| Compound | Symmetry | Case | Theory | Remark | Result |
|---|---|---|---|---|---|
| dissociation of COH* into OH* and C* on Si-terminated C49 TiSi2(021) (lattice parameters a < c < b) | - | - | r2SCAN+rVV10//rev-vdW-DF2 | not checked against measurements | surface reaction energy ΔE, each adsorbate in its own cell -2.14 eV |
| gas-phase negative ion formation via e⁻ + IrH2Cl2 → IrH2Cl⁻ + Cl | - | - | PBE0-D3(BJ)//ωB97X-D3(BJ) | not checked against measurements | thermochemical onset at 0 K 1.06 eV |
| bare TiN(100) | - | reaction [C5H4N]* + Ru(EtCp)(dmpd) → dmpd* + [C5H4N]Ru(EtCp)* (Ru(EtCp)(dmpd) = (2,4-dimethylpentadienyl)(ethylcyclopentadienyl)ruthenium) at a full inhibitor layer of pyridine (bound by pyridine → C5H4N* + ½ H2; 4.5 per nm²), 1.78 nm² cell | optB88-vdW//r2SCAN+rVV10 | not checked against measurements; from a constrained structure, not a true saddle | ΔE_TS (vs. separated reactants) 6.57 eV; transition-state energy relative to the adsorbed state 7.36 eV |
| CHCHO* → HCO* + CH* on Ir(111) | - | - | optB88-vdW//rev-vdW-DF2 | not checked against measurements | surface reaction energy ΔE, each adsorbate in its own cell -0.36 eV |
| second transition state in the aqueous cleavage of the Ti-N bond of Ti(NH2)3-NHTi(NH2)3 (a cluster model of a nitrogen-rich nitride of Ti) by HF | - | 3 further explicit waters, etchant at 1 mol/L, a path on which the metal first binds the new group; at this point: Ti-N breaks | B3LYP-D4/C-PCM | - | internuclear distance of the scissile Ti–N bond to the leaving group 3.323 Å; magnitude of the imaginary frequency ν‡ 39 cm^-1 |
| a-In-Zn-O (cation ratio In:Zn = 5:1) | - | In atom (neighbours O at 2.05, 2.21, 2.23, 2.23, 2.33 and 2.52 Å; nearest metal In at 3.11 Å; 6.82 Å from the defect) at an O vacancy holding one H (charge 0; as H on metal; the missing O was bonded to 3 In and 1 Zn; nearest metals Zn at 2.1 Å, In at 2.1 Å, In at 2.2 Å, In at 2.4 Å and In at 3.4 Å) | HSE06 on r2SCAN geometries | not checked against measurements; a learned potential made the glass; it may ionize in a larger cell; this method's Ga and In couplings were 30 to 70% too small in two measured radicals; the isotropic part lacks core polarization; this form is never the stable one in HSE06 | ¹¹⁵In isotropic hyperfine coupling constant 67.1 MHz; ¹¹⁵In hyperfine coupling tensor principal component (smallest in magnitude) 64.7 MHz; ¹¹⁵In hyperfine coupling tensor principal component (intermediate in magnitude) 65.4 MHz; ¹¹⁵In HFCC (largest-magnitude principal component) 71.2 MHz |
| Si(100)-(2×1), with one H on each dimer atom | - | reaction SiH3(NSi2H6) → SiH3* + NSi2H6* (opening one of the surface's Si-Si bonds), 1.18 nm² cell, gas at 10 Pa | transition-state theory on optB88-vdW//r2SCAN+rVV10 | r2SCAN+rVV10 missed its lab check on sticking probabilities; with estimated vibrations | decadic logarithm of the rate coefficient in s⁻¹ for reaction out of the adsorbed state at 250 °C -6.7 |
| a-Si3N4 with 4.3 NH2/nm² and 4.3 NH/nm² | - | tetrakis(dimethylamido)hafnium adsorbed on a full inhibitor layer of butyltrihydroxysilane (bound by Si(nBu)(OH)3 + NH2* → SiC4H11O3* + NH3; 3.4 per nm²), 10 Pa gas pressure, 1.16 nm² cell | transition-state theory on r2SCAN+rVV10 | not checked against measurements; one patch of a glass that a learned potential made; the slab has a lower form; with estimated vibrations | log₁₀ of the equilibrium fractional surface coverage of the undissociated molecule at 250 °C, reactions excluded -8.4 |
| m-ZrO2 (101) slab in vacuum (P21/c, 7 cation layers) | - | no adsorbates | r2SCAN+rVV10 | not checked against measurements | average metal–oxygen bond distance for surface O bonded to 2 cations 1.99 Å; avg. Bader charge of surface O (CN = 2) -1.27 e; average metal–oxygen bond distance for surface O bonded to 3 cations 2.14 Å; avg. Bader charge of surface O (CN = 3) -1.32 e; average metal–oxygen bond distance for surface O bonded to 4 cations 2.19 Å; avg. Bader charge of surface O (CN = 4) -1.37 e |
| SiH3(NiPr2) on 2×1-reconstructed Si0.5Ge0.5(100) with both atoms of each dimer capped by one H | - | molecularly adsorbed at 0.82 per nm² | rev-vdW-DF2//r2SCAN+rVV10 | not checked against measurements; one random arrangement of the alloy | adsorption energy (negative if bound) -0.46 eV |
| W2As3 | C2/m, #12 | r2SCAN-relaxed structure, b < c < a | GGA-PBEsol | - | average Fermi velocity 3.48 ×10⁵ m/s |
| Ge(SiH3)(OH)2-SiH3 + OH⁻ + N(CH3)4⁺ reaction (aqueous, Ge-Si cleavage, SiGe cluster model) | - | 1 M pre-complexed etchant, +3 explicit H2O, associative route | ωB97M-V/SMD//B3LYP-D4 | this method missed its lab check; the change with temperature is unreliable; ωB97M-V's barriers for Ge and SiGe are far above those from measured etch rates | effective activation Gibbs energy at 80 °C (maximum rise above the lowest preceding minimum, reactants included) 78.5 kJ mol⁻¹; per-bond log10 TST rate (rate in s⁻¹) for 1 M preassociated etchant at T = 80 °C 1.3 |
| delafossite platinum cobaltate | - | r2SCAN-optimized geometry | HSE06 + Boltzmann transport with a constant mean free path | the same calculation in r2SCAN missed its lab check; the mean Hall coefficient's sign depends on the scattering that is assumed; may not be converged; so anisotropic that a polycrystal's value can lie far from the mean; numerically unsure, as it hardly conducts in one direction | ordinary low-field Hall coefficient R_H for B ∥ a at 295 K (negative for electrons) -2.20 ×10⁻¹⁰ m³/C; low-field ordinary Hall coefficient R_H at 295 K for B ∥ c -2.29 ×10⁻¹⁰ m³/C; orientation-averaged normal Hall coefficient at 295 K (low field, negative for n-type conduction) -2.23 ×10⁻¹⁰ m³/C |
| α-cristobalite SiO2(101) slab terminated by 2.4 Me3SiO and 2.4 OH groups per nm² of surface | - | C atom (bonded to 3 H and C; one of 3 alike) of intact adsorbed AlEt3, θ = 0.61 nm⁻² | HSE06 ΔSCF on r2SCAN+rVV10 geometries | not checked against measurements; one of several forms of this termination | C 1s binding energy shift relative to C bonded to 3 H and C in gas-phase AlEt3 -1.43 eV |
| rock-salt titanium carbide | - | O_i diffusion, path: the lowest for long-range travel | GGA-PBEsol | not checked against measurements | diffusion energy barrier 4.32 eV; ΔV_m (> 0 if the migration barrier rises under compression) 2.2 Å³; dE_m/dε for in-plane biaxial strain, (001) plane (ε > 0 in tension) -57 meV/%; strain derivative of the migration barrier for uniaxial stress along [100] (tensile strain positive) -23 meV/% |
| Ti on the Al site at the (112)[1-10] symmetric tilt grain boundary in θ-CuAl2 | - | solute concentration at the boundary of 1 atom/0.83 nm² | r²SCAN | not checked against measurements | E_seg,min (from a substitutional site in bulk CuAl2, negative if bound) -0.44 eV |
| ScNi | Pm-3m | - | RPBE + Boltzmann transport | the same calculation in r2SCAN missed its lab check | phonon-limited electron mean free path at 295 K, calculated as ρλ divided by the phonon-limited resistivity 8.85 nm; current-weighted average mean free path of electrons at 295 K 9.09 nm |
| TiAl (titanium aluminide) | P4/mmm, #123 | free-standing (111) slab, 0.23 nm thick,, 1 monolayer, T = 300 K, current in the [1-10] direction, Miller indices based on the 4-atom cell | r²SCAN | not checked against measurements; magnetic here, unlike the bulk, perhaps spuriously | conductance per unit width in the ballistic limit (Fermi energy shifted by -0.2 eV) 3.87 G₀/nm; conductance per unit width in the ballistic limit (Fermi energy shifted by -0.1 eV) 3.69 G₀/nm; conductance per unit width in the ballistic limit (Fermi energy shifted by +0.1 eV) 3.54 G₀/nm; conductance per unit width in the ballistic limit (Fermi energy shifted by +0.2 eV) 3.56 G₀/nm |
| a-HfO2 with an OH site density of 6.7 sites/nm² | - | reaction [C2H3O2]* + Hf(MeCp)2Me2 → Me* + [C2H3O2]Hf(MeCp)2Me* (Hf(MeCp)2Me2 = dimethylbis(methylcyclopentadienyl)hafnium) at a full inhibitor layer of acetic acid (bound by AcOH + OH* → C2H3O2* + H2O; 6.7 per nm²), less one molecule per cell,, 10 Pa gas pressure, 1.19 nm² cell | transition-state theory on r2SCAN+rVV10 | not checked against measurements; one patch of a glass that a learned potential made; with estimated vibrations | log10 of the first-order pre-exponential factor for reaction of the adsorbed species in s⁻¹ at 250 °C 12.4; decadic logarithm of the rate coefficient in s⁻¹ for reaction out of the adsorbed state at 250 °C -3.9 |
| excess Ag atom in non-crystalline NbN | - | seeded in the largest open-volume sites and relaxed, site-averaged | r²SCAN | not checked against measurements; a learned potential made the glass; the glass settled further at some sites | E_sol (ref. bulk Ag) 1.55 eV |
| H_i in amorphous InGaZnO4 with a low mass density of 5.53 g/cm³ | - | q = +1, hydroxyl site: O coordinated by In (2.09 Å), In (2.14 Å), In (2.52 Å), next O 1.62 Å away from H | r²SCAN | a learned potential made the glass; this method's wavenumbers just missed their lab check | harmonic O-H stretching frequency 3088 cm^-1; O–H bond length 0.996 Å; q_Bader(H) 0.63 e |
| hydroxylated cubic bixbyite Y2O3(111) with 3.1 bridging OH groups per nm² | - | reaction OH* + MeSO3H → O3SMe* + H2O (surface group's replacement), slab model with a 1.94 nm² lateral cell | ωB97M-V//r2SCAN+rVV10 | not checked against measurements; a barrierless path may exist; a higher saddle may lie on the way; a lower path may exist; the product isn't quite the equation's; the saddle covers only a later part of the step; the saddle may be that of another motion | reaction barrier referenced to the starting point of the path 0.00 eV; relative energy of the transition state (zero = separated reactants) -1.85 eV; reverse reaction barrier relative to the adsorbed product state 0.82 eV; energetic span δE, max(E_j − E_i) with state j after state i, desorption included 1.05 eV |
| first intermediate in the aqueous cleavage of the Si-C bond of SiF3-CH(SiH3)2 (a cluster model of SiC or SiCO) by OH⁻ | - | 3 further explicit waters, etchant at 1 mol/L, associative path; at this point: adduct | B3LYP-D4/C-PCM | - | internuclear distance of the scissile Si–C bond to the leaving group 1.876 Å; Si–O distance to the incoming group 1.684 Å; angle of the new bond relative to the bond to the leaving group 122 deg |
| an isolated pair of neutral Ru and Lu atoms | - | lowest electronic state found, relative to the separate atoms | scalar-relativistic MP2 | not checked against measurements | interaction potential at an internuclear distance of 0.5 Å 3488.6 eV; interaction potential at an internuclear distance of 0.9 Å 345.9 eV; interaction potential at an internuclear distance of 1 Å 202.3 eV; interaction potential at an internuclear distance of 1.1 Å 118.8 eV; interaction potential at an internuclear distance of 1.2 Å 69.19 eV; interaction potential at an internuclear distance of 1.3 Å 39.07 eV |
| bare W(110) | - | reaction OctSH → C8H17S* + H* (OctSH = 1-octanethiol), 1.48 nm² cell | RPBE//r2SCAN+rVV10 | r2SCAN+rVV10 missed its lab check on barriers; crowded by its periodic images | transition-state energy relative to the adsorbed state 0.10 eV; ΔE_TS (vs. separated reactants) -0.21 eV |
| gaseous W(iPr)F5 | - | name: pentafluoro(isopropyl)tungsten | ωB97X-D3(BJ) | - | E_ZPE 2.899 eV |
| 4H-SiC(0001), with one H on each top Si atom, after adsorbing 1.0 HCl per nm² | - | reaction HCl(g) → HCl(surface, split or whole), periodic surface cell, 0.98 nm² in area | RPBE//r2SCAN+rVV10 | r2SCAN+rVV10 missed its lab check on metals; a rebuilt layer, which a real surface needn't reach; on the hexagonally stacked one of this polytype's two terraces | mean ΔE_rxn from zero up to this coverage 0.77 eV |
| gas-phase reaction HfI4 + cyclo[OSiH2OSiH2OSiH2] → Hf(OSiH2OSiH2OSiH2I)I3 | - | second reactant: a molecular model of a siloxane ring of three Si; surface modeled: silica | transition-state theory with Eckart tunneling on ωB97M-V//ωB97X-D3(BJ) | not checked against measurements | log10 of the per-collision reaction probability at 100 °C in the high-pressure limit -13.3; log10 of the per-collision reaction probability at 200 °C in the high-pressure limit -11.6; log10 of the per-collision reaction probability at 300 °C in the high-pressure limit -10.5; log10 of the per-collision reaction probability at 400 °C in the high-pressure limit -9.6 |
| H-decorated O vacancy near the interface of amorphous HfO2 on amorphous InGa3Zn2O8 | - | depth in a-HfO2 = 5.8 Å, relative to interface 1 | HSE | one site in one model; a lower structure may be missing; the passivant doesn't stay bonded at the defect; not checked against measurements | E_bind (> 0 if bound) relative to interstitial H 3.8 Å into amorphous HfO2, E_F at VBM (a-InGa3Zn2O8) -0.11 eV; E_B, positive when bound, relative to interstitial H 3.8 Å deep in amorphous HfO2, E_F at the centre of the amorphous InGa3Zn2O8 gap -0.11 eV; E_bind (> 0 if bound) relative to interstitial H 3.8 Å into amorphous HfO2, E_F at CBM (a-InGa3Zn2O8) -0.11 eV |
| gas-phase reaction GaMe2(OEt) → GaMe(OEt) + Me | - | - | a collision-limit estimate on r2SCAN-D4//PBE0-D3(BJ) | not checked against measurements | common logarithm of an upper bound on the high-pressure-limit rate constant in s⁻¹ at 200 °C -13.2; common logarithm of an upper bound on the high-pressure-limit rate constant in s⁻¹ at 300 °C -7.6; common logarithm of an upper bound on the high-pressure-limit rate constant in s⁻¹ at 400 °C -3.7 |
| amorphous Al3O3N network | - | reaction Al-O + H2O → Al-OH + H-O of one molecule with one Al-O bond, at one 1.74 Å bond picked for a low transition state, with the attacked Al bonded to 3 O and 1 N, and the leaving O to 3 Al at angles of 117° and 126° to the bond, before the molecule comes | r2SCAN+rVV10 | a learned potential made the glass | net Bader charge of the aluminum atom under attack 2.47 e; Bader effective charge of the departing O atom -1.66 e |
| Ge (germanium) | Fd-3m, #227 | ordered alloy with silicon at a site fraction x = 1/2 on the germanium sublattice, GeSi (F-43m), uncharged cell, stretched in the [111] direction with all other strains free to relax | GGA-PBEsol | not checked against measurements; earlier instabilities weren't tested | ideal tensile strength (ITS, first local maximum in true stress) 16.9 GPa; critical engineering strain ε_c at peak tensile stress 17.5 %; change in ideal tensile strength relative to the pure host 24.6 % |